With GLLB-SC, we obtain for monoclinic CsLiTeBr₄Cl₂ [C2] a calculated band-gap energy of 4.28 eV.